First-principles data

Si2Bi2Se (space group P3)
functional: r2SCAN+rVV10
net magnetic moment: 0.00 μB/atom

Hf2O3(CO3) (space group P321)
functional: HSE06
theoretical band gap: 6.29 eV